Simulation summary

Compound & Space group & Case & Theory & Remark & Result \\
\hline
chalcopyrite BeGeAs2 & - & V_{As} center & HSE06 & - & transition level above valence band (+1/0) 0.16 eV; transition level below conduction band (+1/0) 1.13 eV; transition level above valence band (0/-1) 0.60 eV; transition level below conduction band (0/-1) 0.70 eV \\
orthorhombic silver metasilicate & #19 & V_{O} center, on the 4a site, fractional coordinates 0.1, 0.94, 0.96 & HSE06 & further charges may be stable & transition level above valence band (+2/0) 1.09 eV; transition level below conduction band (+2/0) 0.93 eV \\
trigonal tellurium & - & Cu_{i} center & HSE06 & - & transition level above valence band (+1/0) 0.60 eV \\
rock-salt ScN & Fm-3m & Si on N's site & HSE06 & - & transition level above valence band (+2/+1) 0.46 eV; transition level below conduction band (+2/+1) 0.46 eV; transition level above valence band (+1/0) 0.66 eV; transition level below conduction band (+1/0) 0.26 eV; transition level above valence band (0/-1) 0.90 eV; transition level below conduction band (0/-1) 0.01 eV \\
m-zirconia & - & Fe_{i} center & r²SCAN with HSE06 band edges & further charges may be stable & transition level above valence band (+4/+3) 0.73 eV \\
tetragonal InCu2BSe4 & #82 & In_{Cu} center, Wyckoff position 2c at (0, 0.5, 0.25) & DD-RSH-CAM & further charges may be stable & transition level above valence band (+2/0) 1.29 eV; transition level below conduction band (+2/0) 0.83 eV; transition level above valence band (0/-2) 2.09 eV; transition level below conduction band (0/-2) 0.03 eV \\
cubic Bi4Au3Sm3 & #220 & Bi_{i} center & HSE06 & 4f levels left out & transition level above valence band (+3/+2) 0.31 eV; transition level below conduction band (+3/+2) 0.46 eV; transition level above valence band (+2/+1) 0.33 eV; transition level below conduction band (+2/+1) 0.44 eV \\
orthorhombic iridium(III) sulfide & #60 & V_{Ir} center & HSE06 & - & transition level above valence band (-2/-3) 0.66 eV; transition level below conduction band (-2/-3) 1.12 eV \\